[PBEsol] Pt2Ni3 (Immm) (remark: doubtful): density of states within about 0.2 eV of the Fermi energy = 1.471 states/eV per atom, largest on-site spin moment = 0.676 μB
[r2SCAN+D3(BJ)] F₅Li (I4₁/amd, tetragonal): calculated band gap = 1.28 eV
[PBEsol] Al₂In₄Y₃ (C2/m, monoclinic): minimum optical phonon frequency ω_min at the Γ point (imaginary modes negative) = 46.50 1/cm
[PET-OMat-S (machine-learned potential)] Heusler AlCo₂Ta, (001) plane strained biaxially by -1%: volume per atom = 13.0 Å3/atom
[r²SCAN] In3Al3P4As2 (P3m1): average electron effective mass = 0.35 m_e
[MS-PBEl] As₄ReRh₃ (Pm, monoclinic): volume per atom = 15.5 Å3/atom
[HSE06] Al₄Ir₂Rh (R3̄m, rhombohedral): calculated band gap = 0.00 eV
[LDA] C₆H₆N₂OTe₂ (P2₁, monoclinic) (remark: doubtful: it includes the strain energy of another functional's geometry): formation energy from the elements = -0.03 eV per atom
[HSE06] CoTeO (P4/nmm): calculated band gap = 0.00 eV
[rev-vdW-DF2] Au₂F₅Pd (C2/m, monoclinic), +2% uniaxial strain parallel to [100] (remark: doubtful): density of states within about 0.2 eV of the Fermi energy = 0.430 states/eV per atom
[AM05] AlBi₂GaSn (P4₂/mmc, tetragonal): volume per atom = 25.8 Å3/atom
[MACE-MPA-0 (machine-learned potential)] Co₃Mn (P4/mmm, tetragonal): volume per atom = 11.6 Å3/atom
[r²SCAN] As₄Ca₃Cu₂Mg₂ (P3̄m1, trigonal): calculated minimum direct band gap = 1.069 eV
[MACE-MPA-0 (machine-learned potential)] S₂Sm (P2₁/c, monoclinic): volume per atom = 21.3 Å3/atom
[PET-MAD-S 1.6 (machine-learned potential)] Na₂PS₂ScSe₂ (P2/m, monoclinic): minimum optical phonon frequency ω_min at the Γ point (imaginary modes negative) = -249.1 1/cm
[HSE06] chalcopyrite AgGaS₂, (100) plane strained biaxially by -0.8%: average electron effective mass = 0.19 m_e